Computed values

Formula & System & Method & Remark & Result \\
\hline
bare W(110) surface & C atom (bonded to H, 2 C and Ru; one of 2 alike) of intact adsorbed tricarbonyl(1,3-cyclohexadiene)ruthenium, at a coverage of 0.88/nm² & r2SCAN+rVV10 & partly dissociated, with a bond stretched by over 18% & C-H bond distance 1.08 Å; smallest bond length d(C–C) 1.39 Å; maximum C–C bond length 1.51 Å; C-Ru bond distance 2.38 Å; z coordinate relative to the highest non-hydrogen atom of the slab without adsorbate 3.8 Å \\
clean β-Si$_3$N$_4$(0001) surface & C atom (in C6H17N2Si; bonded to 3 H and Si) of reacted SiMe2(NMe2)2 (split into C6H17N2Si (on N and Si) and H (on N)), at a coverage of 0.67/nm² & r2SCAN+rVV10 & the surface is metastable, as it has a lower form; other products may be lower & C-H bond distance 1.09 Å; C-Si bond distance 1.91 Å; z coordinate relative to the highest non-hydrogen atom of the slab without adsorbate 3.2 Å \\
bare Pd(111) & C atom (in CH3; bonded to 3 H, and to Pd of the surface) of the adsorbed product of the step AlMe3 → AlMe2* + Me*, coverage 0.95 per nm² & r2SCAN+rVV10 & the product may have lower forms & C-H bond distance 1.09 Å; C(adsorbate)-Pd(surface) bond distance 2.04 Å; z coordinate relative to the highest non-hydrogen atom of the slab without adsorbate 2.1 Å \\
(101)-oriented α-cristobalite SiO$_2$ with a single-silanol surface concentration of 4.9 × 10¹⁴ cm⁻² & C atom (in C5H15N2O3Sn; bonded to 3 H and O) of the adsorbed product of the step O-SnMe(NMe2)2* + O3 → O-Sn(NMe2)2(OOOMe)* (earlier: SnMe(NMe2)3 binds at O-H and loses NMe2 as HNMe2), at a coverage of 0.61/nm² & r2SCAN+rVV10 & the product may have lower forms & C-H bond distance 1.09 Å; C-O bond distance 1.43 Å; z coordinate relative to the highest non-hydrogen atom of the slab without adsorbate 1.1 Å \\
bare Al(111) & C atom (in C11H10Co2O5; bonded to 3 H and C; one of 3 alike) of the adsorbed product of the step CCTBA → CO* + C11H10Co2O5* (CCTBA dissociates at its Co-C bond), coverage 0.91 per nm² & r2SCAN+rVV10 & the product may have lower forms & C-H bond distance 1.09 Å; d_C-C 1.53 Å; z coordinate relative to the highest non-hydrogen atom of the slab without adsorbate 3.6 Å \\
hydroxylated α-Al2O3(0001), with 5.1 terminal OH and 5.1 bridging OH per nm² & C atom (bonded to 3 H and C) of intact adsorbed EtOH, coverage 0.73 per nm² & r2SCAN+rVV10 & a bond of the surface opens & C-H bond distance 1.09 Å; d_C-C 1.51 Å; z coordinate relative to the highest non-hydrogen atom of the slab without adsorbate 1.1 Å \\
Si(100)(2×1) with 0.5 ML OH and 0.5 ML H paired on each dimer, with OH confined to one side of the row & C atom (in a molecule with no bond to the surface; bonded to 3 H and C) of intact adsorbed BuNH2, at a coverage of 0.85/nm² & r2SCAN+rVV10 & the surface is metastable, as it has a lower form & C-H bond distance 1.09 Å; d_C-C 1.52 Å; z coordinate relative to the highest non-hydrogen atom of the slab without adsorbate 2.8 Å \\
monoclinic ZrO$_2$($\bar{1}$11) hydroxylated to 4.5 bridged OH groups/nm² & C atom (bonded to 2 H, C and S) of intact adsorbed HexSH, at a coverage of 0.75/nm² & r2SCAN+rVV10 & at best metastable, as a reacted form is lower & C-H bond distance 1.09 Å; d_C-C 1.52 Å; C-S bond distance 1.83 Å; z coordinate relative to the highest non-hydrogen atom of the slab without adsorbate 1.9 Å \\